Computed values

[DFT (PBEsol)] ZrCo2Sb2 (#139): density of states N(E) averaged over approximately E_F ± 0.2 eV = 0.566 states/eV per atom, spin polarisation in the vicinity of the Fermi level = -7.31 %, Hill shear modulus = 28.59 GPa, VRH Young's modulus = 80.15 GPa, elastic stiffness c11 = 162.7 GPa, elastic stiffness c12 = 110.9 GPa
[DFT (r2SCAN)] MoSnS2Se2 (Pm): density of states N(E) averaged over approximately E_F ± 0.2 eV = 0.289 states/eV per atom
[LDA+SOC] MgYAu2Cd2 (#164), biaxial ε_∥ = +0.5%, (0001) plane: density of states N(E) averaged over approximately E_F ± 0.2 eV = 0.486 states/eV per atom
[DFT-LDA] MnInNO (Pmc21) (remark: not the ground state): density of states N(E) averaged over approximately E_F ± 0.2 eV = 0.177 states/eV per atom, spin polarisation in the vicinity of the Fermi level = 59.29 %, maximum site-projected spin moment = 4.172 μB
[HISS] ZnRh2NiC (P4/mmm): density of states N(E) averaged over approximately E_F ± 0.2 eV = 0.082 states/eV per atom, Hill shear modulus = 108.5 GPa, VRH Young's modulus = 284.1 GPa, elastic stiffness c11 = 449.0 GPa, elastic stiffness c12 = 183.3 GPa, elastic stiffness c13 = 144.6 GPa
[DFT-LDA] HgPb2Sn2Te5 (#44): density of states N(E) averaged over approximately E_F ± 0.2 eV = 0.269 states/eV per atom
[BEEF-vdW] BaZnGe (#194): density of states N(E) averaged over approximately E_F ± 0.2 eV = 0.217 states/eV per atom
[optB88-vdW] WRu3Si4 (#146): density of states N(E) averaged over approximately E_F ± 0.2 eV = 0.623 states/eV per atom
[BEEF-vdW] Ti2WB2 (P4/mbm): density of states N(E) averaged over approximately E_F ± 0.2 eV = 0.467 states/eV per atom
[GAM] SiS2F5 (#12), constrained to the SiSe2F5 lattice: density of states N(E) averaged over approximately E_F ± 0.2 eV = 0.179 states/eV per atom
[r²SCAN+D3(BJ)] PtSnS2Te2 (P3m1): density of states N(E) averaged over approximately E_F ± 0.2 eV = 0.234 states/eV per atom
[hybrid DFT (HSE06)] Ba2PtAu (Amm2), at 1.5 GPa: density of states N(E) averaged over approximately E_F ± 0.2 eV = 0.490 states/eV per atom, mean Fermi velocity ⟨v_F⟩ = 5.511 10⁵ m/s
[BLYP] In4N3Sb (#6): density of states N(E) averaged over approximately E_F ± 0.2 eV = 0.152 states/eV per atom
[DFT (PBEsol)] Zn2GaAl2 (#10), constrained to the Mg2GaAl2 lattice: density of states N(E) averaged over approximately E_F ± 0.2 eV = 0.402 states/eV per atom, unscreened plasma energy averaged over polarisation directions = 10.37 eV, product of resistivity and electron mean free path, averaged over directions = 6.525 10⁻¹⁶ Ω m²
[r²SCAN+SOC] La2Si (#63): density of states N(E) averaged over approximately E_F ± 0.2 eV = 0.831 states/eV per atom
[WC] Ca3Zn2Ga (#123), biaxial ε_∥ = +0.5%, (100) plane: density of states N(E) averaged over approximately E_F ± 0.2 eV = 0.514 states/eV per atom, E_strain = 0.161 meV/atom, average of the two in-plane principal stresses (tension taken as positive) = 0.316 GPa